Computed values

crystal  symmetry  case  method  remark  result
Sc5PSe4  I4/m  +1.6% uniaxial strain along [100], other dimensions held  vdW-DF-cx  -  D(E) averaged from about 0.2 eV below to about 0.2 eV above E<sub>F</sub> 0.498 states/eV per atom
CrTe<sub>2</sub>  Pnnm  -1% biaxial strain in the (001) plane  OFR2  not the ground state  D(E) averaged from about 0.2 eV below to about 0.2 eV above E<sub>F</sub> 0.469 states/eV per atom; largest on-site spin moment 2.529 μ_B
Ir<sub>3</sub>Co  Pm-3m  -  DFT-LDA  -  D(E) averaged from about 0.2 eV below to about 0.2 eV above E<sub>F</sub> 1.391 states/eV per atom; mean magnitude of the group velocity on the Fermi surface 4.102 10⁵ m/s
AlCo<sub>3</sub>Nb<sub>2</sub>  P4/mmm  +4.5% biaxial strain in the (110) plane, other dimensions held  OFR2  -  D(E) averaged from about 0.2 eV below to about 0.2 eV above E<sub>F</sub> 0.961 states/eV per atom
HfSTe  P3m1  -  MS-PBEl  -  D(E) averaged from about 0.2 eV below to about 0.2 eV above E<sub>F</sub> 0.179 states/eV per atom
CdPbSe<sub>2</sub>  P4/mmm  -  r2SCAN meta-GGA  -  D(E) averaged from about 0.2 eV below to about 0.2 eV above E<sub>F</sub> 0.132 states/eV per atom
Si<sub>2</sub>CSn  Ama2  -  LAK  -  D(E) averaged from about 0.2 eV below to about 0.2 eV above E<sub>F</sub> 0.291 states/eV per atom
IrFeNb<sub>2</sub>  P4/mmm  on the lattice of Hf2FeIr  r2SCAN meta-GGA  -  D(E) averaged from about 0.2 eV below to about 0.2 eV above E<sub>F</sub> 0.816 states/eV per atom; mean magnitude of the group velocity on the Fermi surface 4.003 10⁵ m/s; spin polarization ratio near the Fermi energy 1.75 %; largest on-site spin moment 2.806 μ_B
CuCoTa<sub>2</sub>  I4/mmm  -  HSE06 hybrid DFT  -  D(E) averaged from about 0.2 eV below to about 0.2 eV above E<sub>F</sub> 0.625 states/eV per atom
GaIr<sub>2</sub>Ti  I4/mmm  -1% uniaxial strain along [001]  HSE12s  -  D(E) averaged from about 0.2 eV below to about 0.2 eV above E<sub>F</sub> 0.190 states/eV per atom; mean magnitude of the group velocity on the Fermi surface 9.033 10⁵ m/s; strain energy per atom 1.344 meV/atom; uniaxial stress (tension positive) -3.003 GPa
Al<sub>6</sub>MoNb  P4/mmm  -  optB88-vdW  -  D(E) averaged from about 0.2 eV below to about 0.2 eV above E<sub>F</sub> 0.506 states/eV per atom
V<sub>3</sub>TaMo<sub>2</sub>C<sub>4</sub>  P-3m1  -  optB86b-vdW  -  D(E) averaged from about 0.2 eV below to about 0.2 eV above E<sub>F</sub> 0.607 states/eV per atom
Al<sub>2</sub>Ir<sub>2</sub>FeMnTi<sub>2</sub>  P-4m2  -  DFT-LDA  -  D(E) averaged from about 0.2 eV below to about 0.2 eV above E<sub>F</sub> 0.613 states/eV per atom; spin polarization ratio near the Fermi energy -65.54 %; largest on-site spin moment 0.820 μ_B; magnetocrystalline anisotropy energy (MAE, easy axis positive) -0.019 meV/atom; magnetocrystalline anisotropy energy per unit volume (positive values favor an easy axis) -0.236 MJ/m³; orbital moment m<sub>orb</sub> of the most strongly magnetic element 0.063 μ_B
In3AlP4  R-3m  -  DFT (PBEsol)  doubtful  D(E) averaged from about 0.2 eV below to about 0.2 eV above E<sub>F</sub> 0.470 states/eV per atom
MoTi<sub>2</sub>CrN<sub>4</sub>  R3m  on the lattice of CrTi2ZrN4  DFT (PBEsol)  -  D(E) averaged from about 0.2 eV below to about 0.2 eV above E<sub>F</sub> 0.506 states/eV per atom; spin polarization ratio near the Fermi energy 4.87 %; largest on-site spin moment 2.140 μ_B
K2TiN2  No. 164  -2.4% (0001) biaxial strain  DFT (PBEsol)  -  D(E) averaged from about 0.2 eV below to about 0.2 eV above E<sub>F</sub> 0.408 states/eV per atom; strain energy per atom 12.40 meV/atom; average of the two in-plane principal stresses (tension taken as positive) -4.801 GPa